DFT results

ordered SnS₀.₅Se₀.₅ (No. 25), under biaxial strain of +1% in the (001) plane | DFT-PBE | lattice constant a: 4.235 Å | lattice constant b: 6.020 Å | lattice constant c: 4.257 Å | density: 5.331 g/cm³ | mean distance to the nearest neighbour: 2.863 Å | shortest distance from Sn to its first shell of neighbours: 2.782 Å
ordered W₀.₅Mo₀.₅SSe (No. 187) | r2SCAN+D3(BJ) | formation energy: -0.83 eV per atom
ordered Mg₀.₅Cd₀.₂₅Zn₀.₂₅S (No. 6) | MACE-MPA-0 (machine-learned potential) | lowest optical phonon at the zone centre (negative if imaginary): 52.76 cm⁻¹
molybdenum indium telluride (Mo₃InTe₃) (No. 176), under biaxial strain of -1.5% in the (0001) plane | DFT-r2SCAN | strain normal to the (0001) plane: 0.367 %
bismuth ruthenium aluminum oxide (Bi₂RuAlO₆) (No. 148) | LAK | density of states within about 0.2 eV of the Fermi level: 0.408 states/eV per atom | spin polarisation near the Fermi level: -99.99 % | largest spin moment on one atom: 0.760 μB
silver iron manganese oxide (AgFeMnO₄) (No. 74) | WC (remark: not the ground state; doubtful: it includes the strain energy of another functional's geometry) | formation energy: -1.07 eV per atom
tantalum molybdenum selenide (TaMoSe₄) (No. 187) | rev-vdW-DF2 | elastic constant C33: 41.42 GPa | elastic constant C44: 11.80 GPa | Poisson's ratio (Hill average): 0.257
calcium fluoride (CaF₂) (No. 225), (001) plane strained biaxially by +1%, remaining dimensions unchanged | DFT-PBE | mean distance to the nearest neighbour: 2.404 Å | shortest distance from Ca to its first shell of neighbours: 2.404 Å | longest distance from Ca to its first shell of neighbours: 2.404 Å